perovskite BaTiO3 with 4 Ba replaced by Na and 4 Ti by Nb in a supercell of 8 formula units, single SQS, relaxed to zero stress by HSE06 on r2SCAN+rVV10 geometries (remark: not checked against measurements) → energy measured from the phase-separated perovskites 0.5 BaTiO3 + 0.5 NaNbO3 95.9 meV per formula unit